Simulation summary

rhombohedral aluminium fluoride, Ag_i defect | DD-RSH-CAM (remark: a lower state may be missing; less sure for a partly filled d or f shell; the carriers may be the host's own; a charge may not be stable; the host's gap may be too wide; this method missed its lab check) | (+3/+2) triple donor level above the valence band: 0.74 eV | (+3/+2) triple donor level below the conduction band: 14.78 eV | (+2/+1) double donor level above the valence band: 3.98 eV | (+2/+1) double donor level below the conduction band: 11.55 eV
amorphous ZrO2 with one added Ga atom, mean over cells' lowest sites | r²SCAN+rVV10 on r²SCAN geometries (remark: not checked against measurements; a learned potential made the glass; a charge between them is left out, as it didn't stay on the guest) | (+3/+1) transition level above the valence band: 3.06 eV
antiferrodistortive STO, Ag_Ti defect, net spin 0 μB at charge +1 and 1 μB at charge 0 | HISS (remark: the same atoms are lower as another defect; one charge is never the lowest (negative U); depends on the cell's size; may include a distortion of the host itself; this method missed its lab check) | (+1/0) donor level above the valence band: 1.21 eV | (+1/0) donor level below the conduction band: 2.85 eV
cubic ordered In0.25Al0.75P (No. 215), Bi_In defect, an ordered alloy | DD-RSH-CAM (remark: spin-orbit coupling matters here, and is left out) | (+2/+1) double donor level above the valence band: 0.86 eV | (+2/+1) double donor level below the conduction band: 1.69 eV | (+1/0) donor level above the valence band: 1.40 eV | (+1/0) donor level below the conduction band: 1.15 eV
diamond (carbon), O_C-V_C, net spin 2 μB at charge 0 and 3 μB at charge -1 | HISS (remark: the spin is unsure; this method missed its lab check) | (0/-1) acceptor level above the valence band: 3.24 eV | (0/-1) acceptor level below the conduction band: 2.78 eV
wurtzite beryllium oxide (No. 186), V_Be defect, net spin 1 μB at charge -1 and 0 μB at charge -2 | DD-r²SCAN | (-1/-2) double acceptor level above the valence band: 3.58 eV | (-1/-2) double acceptor level below the conduction band: 8.14 eV
monoclinic zirconium dioxide, N_O defect, on the O site with 3 Zr neighbours at a mean 2.09 Å, net spin 0 μB at charge +5 and 1 μB at charge +4 | HSE (remark: it has rearranged away from the named sites) | (+5/+4) transition level above the valence band: 0.88 eV | (+5/+4) transition level below the conduction band: 4.41 eV
argutite (germania), Ag_i defect | HSE06 + a hydrogenic model with r²SCAN's band mass (remark: a lower state may be missing; less sure for a partly filled d or f shell; the host's gap may be too narrow; this method missed its lab check) | (+1/0) donor level above the valence band: 3.75 eV | (+1/0) donor level below the conduction band: 0.02 eV